Relaxed structures from a DFT study of gaseous PtCl2(tmeda); name: dichloro(tetramethylethylenediamine)platinum

They can include metastable forms and fragments. An ion may have rearranged or come apart. Learned potentials proposed many of the starting structures.

The neutral form of PtCl2(tmeda) (6 C, 2 Cl, 16 H, 2 N and 1 Pt atoms, singlet), relaxed in ωB97X-D3(BJ):
27
pbc="F F F"
Pt 0.022 -0.375 -1.51
Cl -1.543 -1.165 -2.973
Cl 1.634 -0.354 -3.126
C 2.083 1.613 -0.591
N 1.364 0.417 -0.095
C 2.36 -0.615 0.274
C 0.529 0.804 1.07
C -0.562 -0.22 1.307
N -1.365 -0.422 0.074
C -2.081 -1.715 0.171
C -2.36 0.659 -0.107
H 2.694 1.323 -1.453
H 1.352 2.362 -0.921
H 2.716 2.03 0.212
H 2.9 -0.906 -0.636
H 3.062 -0.216 1.027
H 1.852 -1.502 0.673
H 0.085 1.783 0.844
H 1.156 0.923 1.971
H -0.119 -1.19 1.571
H -1.213 0.088 2.144
H -2.667 -1.861 -0.743
H -1.348 -2.527 0.245
H -2.737 -1.713 1.059
H -3.085 0.653 0.726
H -2.873 0.492 -1.061
H -1.855 1.632 -0.151

The cation of PtCl2(tmeda) (6 C, 2 Cl, 16 H, 2 N and 1 Pt atoms, charge +1, doublet), relaxed in ωB97X-D3(BJ):
27
pbc="F F F"
Pt -0.101 0.141 -1.575
Cl -1.832 0.222 -2.954
Cl 1.44 0.329 -3.155
C 2.049 1.737 -0.235
N 1.353 0.429 -0.078
C 2.372 -0.661 -0.093
C 0.61 0.426 1.218
C -0.455 -0.645 1.189
N -1.357 -0.424 0.019
C -2.083 -1.69 -0.281
C -2.356 0.641 0.329
H 2.632 1.728 -1.162
H 1.304 2.542 -0.284
H 2.716 1.899 0.626
H 2.909 -0.634 -1.047
H 3.078 -0.508 0.738
H 1.886 -1.639 0.011
H 0.162 1.419 1.346
H 1.313 0.267 2.05
H -0.006 -1.64 1.079
H -1.045 -0.646 2.119
H -2.779 -1.52 -1.11
H -1.361 -2.465 -0.568
H -2.638 -2.01 0.615
H -2.952 0.334 1.202
H -3.011 0.779 -0.538
H -1.848 1.59 0.543

The anion of PtCl2(tmeda) (6 C, 2 Cl, 16 H, 2 N and 1 Pt atoms, charge -1, doublet), relaxed in ωB97X-D3(BJ):
27
pbc="F F F"
Pt 0.028 -0.391 -1.706
Cl -1.865 -1.012 -3.129
Cl 1.983 -0.462 -3.198
C 2.104 1.641 -0.554
N 1.409 0.457 -0.05
C 2.378 -0.583 0.291
C 0.526 0.796 1.065
C -0.559 -0.252 1.296
N -1.417 -0.439 0.128
C -2.103 -1.728 0.17
C -2.385 0.641 -0.048
H 2.676 1.351 -1.446
H 1.363 2.392 -0.86
H 2.778 2.074 0.218
H 2.928 -0.848 -0.623
H 3.082 -0.235 1.079
H 1.858 -1.485 0.641
H 0.056 1.762 0.833
H 1.104 0.934 2.005
H -0.089 -1.22 1.519
H -1.156 0.034 2.19
H -2.65 -1.859 -0.774
H -1.358 -2.533 0.239
H -2.8 -1.789 1.035
H -3.114 0.671 0.793
H -2.908 0.477 -1
H -1.868 1.607 -0.114

The neutral form of PtCl(tmeda) (6 C, 1 Cl, 16 H, 2 N and 1 Pt atoms, doublet), relaxed in ωB97X-D3(BJ):
26
pbc="F F F"
Pt -1.689 -0.405 -0.141
Cl -3.268 -0.603 -1.774
C -0.477 0.978 2.203
N -0.281 -0.272 1.443
C -0.405 -1.416 2.368
C 1.059 -0.298 0.808
C 1.116 0.6 -0.42
N 0.086 0.221 -1.395
C 0.476 -0.937 -2.207
C -0.298 1.341 -2.26
H -1.481 0.971 2.644
H -0.409 1.842 1.533
H 0.28 1.069 3.006
H -1.401 -1.398 2.826
H -0.297 -2.351 1.805
H 0.365 -1.365 3.161
H 1.836 0.002 1.537
H 1.26 -1.338 0.517
H 2.129 0.557 -0.865
H 0.936 1.644 -0.129
H 1.337 -0.692 -2.859
H 0.739 -1.783 -1.56
H -0.384 -1.238 -2.82
H 0.552 1.674 -2.887
H -0.649 2.177 -1.639
H -1.133 1.02 -2.897

The cation of PtCl(tmeda) (6 C, 1 Cl, 16 H, 2 N and 1 Pt atoms, charge +1, singlet), relaxed in ωB97X-D3(BJ):
26
pbc="F F F"
Pt -1.546 -0.011 0.4
Cl -3.634 -0.049 -0.386
C 0.528 1.321 2.007
N 0.266 -0.018 1.419
C 0.228 -1.025 2.509
C 1.307 -0.38 0.418
C 0.981 0.317 -0.883
N -0.439 0.021 -1.259
C -0.553 -1.312 -1.925
C -0.937 1.073 -2.196
H -0.288 1.577 2.695
H 0.569 2.082 1.218
H 1.481 1.311 2.561
H -0.562 -0.751 3.222
H 0.007 -2.014 2.088
H 1.194 -1.053 3.038
H 2.31 -0.099 0.78
H 1.288 -1.47 0.293
H 1.647 -0.003 -1.698
H 1.071 1.406 -0.78
H 0.026 -1.29 -2.861
H -0.167 -2.097 -1.264
H -1.61 -1.508 -2.138
H -0.271 1.105 -3.072
H -0.937 2.043 -1.685
H -1.959 0.824 -2.5

The anion of PtCl(tmeda) (6 C, 1 Cl, 16 H, 2 N and 1 Pt atoms, charge -1, singlet), relaxed in ωB97X-D3(BJ):
26
pbc="F F F"
Pt 0.56 1.346 2.033
Cl -0.484 2.852 3.394
C 2.878 0.457 0.484
N 1.518 -0.029 0.766
C 1.615 -1.349 1.409
C 0.789 -0.143 -0.516
C -0.655 -0.624 -0.356
N -1.528 0.015 -1.345
C -1.893 1.365 -0.915
C -2.72 -0.773 -1.591
H 3.418 0.571 1.433
H 2.812 1.444 0.008
H 3.423 -0.25 -0.18
H 2.188 -1.246 2.339
H 0.613 -1.706 1.671
H 2.114 -2.081 0.736
H 0.786 0.858 -0.966
H 1.346 -0.819 -1.201
H -0.977 -0.39 0.681
H -0.711 -1.715 -0.507
H -2.575 1.351 -0.04
H -1.002 1.922 -0.589
H -2.382 1.9 -1.746
H -3.342 -0.915 -0.678
H -2.447 -1.769 -1.978
H -3.347 -0.273 -2.348
